1. Al7PAs2Sb4 (space group #160), at 6 GPa: mTASK harmonic mean of the directional hole effective masses 0.331 m₀
2. TaLa3Se7 (space group #63): TASK theoretical energy gap 1.3 eV
3. Ir8Fe (space group #139), +3% biaxial strain in the (001) plane: r2SCAN strain perpendicular to the (001) plane -2.496 %
4. Si2CGe (space group #26): SCAN average DOS within approximately ±0.2 eV of the Fermi level 0.066 states/eV per atom